Calculated properties

| Crystal | Symmetry | Case | Functional | Formation energy [eV] |
|---|---|---|---|---|
| monoclinic distrontium silicate | - | neutral oxygen vacancy defect (Vac_O), μ_O at the O-rich limit | r²SCAN | 6.1 |
| NaCuHf₂Se₅ | Cmcm, #63 | neutral hafnium vacancy defect (Vac_Hf), μ_Hf at the Hf-rich limit | r²SCAN+rVV10 | 6.5 |
| ScSbS₃ | Pnma, #62 | neutral antimony vacancy defect (Vac_Sb), μ_Sb at the Sb-rich limit | r²SCAN+rVV10 | 2.9 |
| Bi4Ir6O19 | I23 | neutral O vacancy, O-rich | r²SCAN | 2.2 |
| ZrTiNbN₄ | Amm2, #38 | neutral nitrogen vacancy defect (Vac_N), μ_N at the N-rich limit | r²SCAN | 2.8 |
| Mg₃HgTe₄ | I-42m, #121 | neutral magnesium vacancy defect (Vac_Mg), μ_Mg at the Mg-rich limit | r²SCAN+rVV10 | 3.8 |
| Fe₅Pt₆Ga | Immm, #71 | neutral iron vacancy defect (Vac_Fe), μ_Fe at the Fe-rich limit | r²SCAN | 1.0 |
| YHf₂N₃ | P-3m1, #164 | neutral nitrogen vacancy defect (Vac_N), μ_N at the N-rich limit | r²SCAN | 3.8 |
| Cd₂ZnTe₂S | Cmc2₁, #36 | neutral cadmium vacancy defect (Vac_Cd), μ_Cd at the Cd-rich limit | r²SCAN+rVV10 | 2.9 |
| pyrochlore thulium stannate | - | neutral oxygen vacancy defect (Vac_O), μ_O at the O-rich limit | HSE | 3.7 |
| Ag₃SnTe₃ | R-3, #148 | neutral tellurium vacancy defect (Vac_Te), μ_Te at the Te-rich limit | r²SCAN+rVV10 | 1.8 |
| Pt2SnSb2Te | P21 | neutral Sb vacancy, Sb-rich | r²SCAN | 1.8 |
| Sr₅V₃O₁₃ | P6₃/m, #176 | neutral vanadium vacancy defect (Va_V), μ_V at the V-rich limit | r²SCAN | 12.3 |
| Bi₃AsTe₂ | C2/c, #15 | neutral tellurium vacancy defect (Vac_Te), μ_Te at the Te-rich limit | r²SCAN+rVV10 | -0.3 |
| AgInSnS₄ | Imma, #74 | neutral indium vacancy defect (Vac_In), μ_In at the In-rich limit | r²SCAN | 4.5 |
| BaMg₆Ag₄ | P-6m2, #187 | neutral magnesium vacancy defect (Vac_Mg), μ_Mg at the Mg-rich limit | r²SCAN | 0.9 |